crystal	system	method	remark	result
normal-density amorphous SiO₂ generated by bond switching	reaction Si-O + H2O → Si-OH + H-O of one molecule with one Si-O bond, 3 typical bonds, averaged	r2SCAN on r2SCAN+rVV10 geometries	barely checked against measurements; the glass is a bond-switching model; probably about 0.2 eV too low, to judge by coupled cluster on molecules; at some sites the attacked bond doesn't fully break; at some sites a higher saddle may lie on the way	TS energy (relative to the isolated molecule and bare glass) 1.75 eV; activation energy Ea from the lowest-energy pre-reaction state at the bond 2.01 eV
non-crystalline Si₃N₄ with 4.3 surface NH₂ and 4.3 surface NH per square nanometer	reaction [C5H7O2]* + Mo(NMe2)4 → NMe2* + [C5H7O2]Mo(NMe2)3 (Mo(NMe2)4 = tetrakis(dimethylamido)molybdenum) at a full inhibitor layer of acetylacetone (enol) (bound by Hacac + NH2* → C5H7O2* + NH3; 3.4 per nm²), 1.16 nm² surface unit cell	rev-vdW-DF2//r2SCAN+rVV10	not checked against measurements; from a constrained structure, not a true saddle; its edge-sharing tetrahedra may be unusually reactive; one patch of a glass that a learned potential made; the slab has a lower form	transition-state level, with the zero of energy at the separated reactants 4.61 eV; transition-state energy relative to the adsorbed state 5.49 eV